With PBE, we obtain for α-quartz SiO2 (P3221) a mean electronic relative permittivity of 2.418, a long-wavelength refractive index (mean over directions) of 1.555 and a birefringence (extraordinary less ordinary index) of 0.010. In the lab, it shows an electronic permittivity of 2.4 (α-quartz), a refractive index of 1.553 (quartz, at 589.3 nm, 293 K) and a size of the birefringence of 0.009 (quartz, amethyst quartz).
Calculations on gallium nitride (GaN) with r2SCAN yield a mean electronic relative permittivity of 5.425 and a long-wavelength refractive index (mean over directions) of 2.329. When it is measured, the electronic permittivity is 5.47 (wurtzite, 300 K) and the refractive index is 2.5 (wurtzite).
With PBEsol, we obtain for MgCdSn2O6 (R3) a mean electronic relative permittivity of 4.372 and a long-wavelength refractive index (mean over directions) of 2.091.
With PBE, we obtain for orthorhombic Sn2SiGeO8 (Immm) (remark: doubtful) a mean electronic relative permittivity of 4.467.
With PBE, we obtain for MgZnSi2O6 (R3) a mean electronic relative permittivity of 3.492 and a long-wavelength refractive index (mean over directions) of 1.869.
Calculations on tetragonal ScLaAs2O8 (I-4m2) with PBE yield a mean electronic relative permittivity of 3.938, a long-wavelength refractive index (mean over directions) of 1.984 and a birefringence (extraordinary less ordinary index) of 0.169.
Calculations on tetragonal barium strontium titanium oxide (BaSrTi2O6) (P4/mmm) with PBE yield a mean electronic relative permittivity of 6.554 and a long-wavelength refractive index (mean over directions) of 2.560. In the lab, Ba0.5Sr0.5TiO3 (alloy, Pm-3m) shows an electronic permittivity of 5.72 (298 K, square of refractive index, film deposited at 40% OMR, refractive index squared) and a refractive index of 2.45 (film, at 470 nm, 298 K).